DFT results

trigonal Al$_6$Se$_5$S (space group P3m1, No. 156)
functional: DFT (LDA)
calculated smallest direct gap: 1.866 eV